First-principles data

Within LAK on r2SCAN geometries, 3C-SiC (F-43m) with P on 1.56% of the C sites (7.6×10²⁰ cm⁻³) (periodic array of neutral dopants, at the undoped r2SCAN lattice, no spin-orbit coupling) (remark: not checked against measurements) is found to have an impurity scattering potential for electrons (rms matrix element times cell volume) at q = 1.44 Å⁻¹ and 0.00 eV from the conduction band edge of 91 eV Å³.
The etch reaction NiCl2(s) + Htfac(g) → NiCl(tfac)(g) + HCl(g) (tfac = trifluoroacetylacetonate) of bulk solid phase of NiCl2 in R-3m was studied in HSE06-D3(BJ)//r2SCAN+rVV10 (remark: only r2SCAN+rVV10 has a lab check's verdict), where its ΔE_overall per atom removed equals 2.34 eV.
P on B's site in BN in F-43m (neutral, 1e20 defects/cm³) was studied in r2SCAN + T-matrix and Boltzmann transport (remark: this method missed its lab check), where its k_L (T = 300 K, boundary scattering length 20 nm) equals 53.1 W m-1 K-1, its k_L (T = 300 K, boundary scattering length 100 nm) equals 120 W m-1 K-1 and its k_L (T = 300 K, boundary scattering length 1000 nm) equals 214 W m-1 K-1.
Within r2SCAN-D4//ωB97X-D3(BJ), Br-atom loss on electron ionization of gaseous SiH3Br (products: SiH3⁺ + Br + 2 e⁻) (remark: not checked against measurements) is found to have a 0 K thermochemical threshold energy of 12.18 eV.
Within LDA, a rutile cell of 8 TiO2 formula units in which germanium replaces 7 of the titanium atoms (one quasi-random cell, stress-free, space group Immm, the ideal rutile cell's axes a ≤ b) (remark: the same calculation in r2SCAN+rVV10 missed its lab check; undoped rutile TiO2 comes out much too soft) is found to have a soft-mode wavenumber along a of 98 cm^-1, a soft-mode frequency (E ∥ b) of 98 cm^-1, a soft-mode frequency (E ∥ c) of 464 cm^-1, a soft-mode dielectric strength normalised to the sum over all polar phonons (E ∥ a) of 0.18, a b-axis soft-mode contribution normalized to the b-axis ionic dielectric constant of 0.18 and a soft-mode fraction of the ionic dielectric tensor component ε_ion,cc of 0.94.
Within PBEsol on HSE06 geometries, an O vacancy with added 2 H (charge +4; 1.1 Å into the amorphous Al2O3 from the interface; nearest its centre are O at 1.2 Å, Al at 1.5 Å and H at 1.8 Å) in a stack of amorphous Al2O3 on amorphous InGa3Zn2O8 (remark: atoms' shifts narrowly missed their lab check; one small model of the interface; includes a wider rearrangement of the stack; atoms move off their sites; the passivant doesn't stay bonded at the defect) is found to have an initial-state O 1s core-electron binding energy shift (ΔCEBE) induced by the defect on one atom lying 4.8 Å from its centre, the higher in value of 2 classes at that radius of 1.21 eV and a defect-induced Al 2p BE shift in the initial-state approximation (one atom, 4.8 Å from the defect center) of 1.27 eV.
Within ωB97X-D3(BJ), gaseous SBr (name: sulfur monobromide) is found to have a Hirshfeld charge q(S) of -0.03 e, a Hirshfeld charge q(Br) of 0.03 e, a Hirshfeld spin density on S of 0.81 and a Hirshfeld spin density on Br of 0.19.
the reaction AlH(Cp)* → AlH* + (Cp)* on Al/Rh-terminated RhAl(110) was studied in rev-vdW-DF2 (remark: this method missed its lab check), where its barrier height from the adsorbed reactant to the transition state equals 0.27 eV.
Pca2_1 HfO2:(Gd,Ge) with 12.5% Gd and 6.25% Ge on the cation sublattice and 3.12% charge-compensating V_O on the O sublattice (zero pressure, single Hf26Gd4Ge2O62 SQS realization, lowest switching path found with all atoms free to move independently, 32 f.u.) was studied in r2SCAN (remark: not checked against measurements), where its switching barrier E_b equals 118.4 meV per formula unit.
Within detailed balance with unit sticking on optB88-vdW//rev-vdW-DF2, the O3/Ir(111) adsorption system (remark: the same calculation in rev-vdW-DF2 missed its lab check on binding energies; some starts fell apart, so it may be short-lived) is found to have a log10 k_des (s⁻¹) at 200 °C of -12.0, a log10 k_des (s⁻¹) at 300 °C of -7.1 and a log10 k_des (s⁻¹) at 400 °C of -3.6.
Within rev-vdW-DF2, the N(CH3)2/C54-TiSi2(131) adlayer (Si/Ti-terminated substrate, axes a < b < c) (slab cell with a surface area of 1.11 nm²) (remark: not checked against measurements) is found to have a ΔE_f per adsorbate at θ = 0.9 nm⁻² (ref. CH4(g), NH3(g), H2(g)) of 0.68 eV, a ΔE_f per adsorbate at θ = 1.8 nm⁻² (ref. CH4(g), NH3(g), H2(g)) of 0.66 eV, a ΔE_f per adsorbate at θ = 2.7 nm⁻² (ref. CH4(g), NH3(g), H2(g)) of 0.65 eV, a ΔE_f per adsorbate at θ = 3.6 nm⁻² (ref. CH4(g), NH3(g), H2(g)) of 0.80 eV, a ΔE_f per adsorbate at θ = 4.5 nm⁻² (ref. CH4(g), NH3(g), H2(g)) of 0.96 eV and a ΔE_f per adsorbate at θ = 5.4 nm⁻² (ref. CH4(g), NH3(g), H2(g)) of 1.16 eV.
Within r2SCAN, a single interstitial Ag atom in a-SiO2 (q = 0, average of the lowest-energy sites of the cells) (remark: a learned potential made the glass) is found to have a net Bader charge of Ag of 0.10 e and a total magnetization of 1 μB.